Simulation summary

| crystal | case | method | remark | Pt-Cl distance at the transition state (a bond that the reaction forms) [Å] | Pt-Cl distance at the transition state (a bond that the reaction breaks) [Å] | lower bound on the transition state's imaginary frequency [cm-1] |
|---|---|---|---|---|---|---|
| Pt(111) with 5.6×10¹⁴ Cl/cm² on its terrace | etch step *PtCl3 + *Cl → PtCl4(g) (the Pt is an adatom, and takes Cl from the terrace), lateral cell area of 1.07 nm² | r2SCAN+rVV10 | its electronic state is in doubt | 2.59 | 2.82 | 78 |